Simulation summary

Calculations on Zn2CoMn (I4/mmm, no. 139) with PET-OMat-S (machine-learned potential) yield a lowest optical phonon at the zone centre (negative if imaginary) of 168.4 cm⁻¹.
With DFT (r2SCAN), we obtain for HgIn2PbI3Cl (P1) (P1 order with 40% unlike pairs) a density of 5.871 g/cm³, a mean distance to the nearest neighbour of 3.111 Å, a lattice constant a of 7.385 Å, a lattice constant b of 9.249 Å and a lattice constant c of 9.986 Å.